Formula & Symmetry & Case & Functional & Remark & Theoretical gap between filled and empty levels [eV] \\
\hline
trigonal ordered YSc$_{1.5}$In$_{0.5}$N$_3$ & P3m1, trigonal & C substituting for N (CN) (site 2 of 6), 1-in-18 replacement & PBEsol & - & 0.000 \\
orthorhombic dicalcium manganate & Cmce, orthorhombic & neutral Mn vacancy defect (VMn), calculated in a cell of 28 atoms & TASK & not the ground state & 0.000 \\
trigonal Mg$_2$BeCd$_3$Te$_6$ & P3m1, trigonal & neutral Te antisite on the Be site (TeBe), calculated in a cell of 48 atoms & SCAN+rVV10 & - & 0.187 \\
triclinic CuGaCl$_2$I$_2$ & P1, triclinic & neutral I vacancy defect (VI) (site 2 of 2), calculated in a cell of 36 atoms & LDA & - & 0.364 \\